O3 Sr1 Ta1 (R-3m, No. 166) by PBEsol -> volume per atom 13.0 A^3/atom
Hf1 S6 Zr2 (P-3m1, No. 164), Bi substitutional on Hf (Bi_Hf), 1 in every 4 substituted by PBEsol (remark: doubtful) -> total spin magnetic moment of the cell 0.000 μ_B, largest local magnetic moment (spin contribution) 0.000 μ_B
ordered InP0.5As0.5 (11-20) (R3m, No. 160), 8.6 Å thick layer by PW91 -> calculated Eg 0.97 eV
Hf1 Pt1 S2 Se2 (Pm, No. 6) by optB88-vdW -> bulk elastic modulus 40 GPa
ordered NbAs0.5P0.5 (010) (Pc, No. 7), 9.6 Å thick layer by r2SCAN -> ionisation energy 3.97 eV
Ge1 Se1 Sn1 Te1 (R3m, No. 160) by r2SCAN+rVV10 (remark: doubtful: it includes the strain energy of another functional's geometry) -> ΔEf -0.23 eV per atom
Al1 N5 Sc2 Y2 (Cm, No. 8), neutral N monovacancy (V_N) (next to 1 Al), 30 atoms/cell by PBE -> greatest distance moved by any host atom 0.103 angstrom
iridium oxide (P4_2/mnm, No. 136), In substitutional on Ir (In_Ir), 1 in every 8 substituted by PET-OMAD-S (machine-learned potential) -> ΔE_sub -1.04 eV